Calculated properties

We ran HSE06 ΔSCF on r2SCAN+rVV10 geometries on a surface Hf atom (bonded to 6 O, and to C of the adsorbate; 0.8 Å below the adsorbate-free surface's top heavy atom) beside intact adsorbed GaMe3 on HfO2(-111) (monoclinic, clean surface) (coverage 0.76 per nm²) (remark: its lab check passed, but had no case like this; less sure for a transition metal in a compound) and found that its Hf 4f7/2 binding energy shift relative to the substrate peak is 0.10 eV.
We ran PBEsol ΔSCF on r2SCAN+rVV10 geometries on a Hf atom (bonded to 4 F, and to O of the surface) of intact adsorbed HfF4 on trimethylsilylated α-cristobalite SiO2(101) (2.4 OSiMe3/nm², 2.4 OH/nm²) (coverage 0.61 per nm²) (remark: not checked against measurements; one of several forms of this termination; less sure for a transition metal in a compound) and found that its Hf 4f7/2 binding energy shift relative to Hf bonded to 4 F in gas-phase HfF4 is -2.26 eV.